DFT results

slab model of the orthorhombic Pca21 Hf0.5Zr0.5O2 (101) surface (free-standing, 8 cation layers), polar axis c, Hf and Zr in alternate planes, with 3 H2O taken up on each face per 37 Å² cell / r²SCAN+rVV10 (remark: not checked against measurements; it may have no barrier to the lower form; only metastable) / out-of-plane distance between metal-ion layers 7 and 8, numbered from the positively poled face: 1.859 Å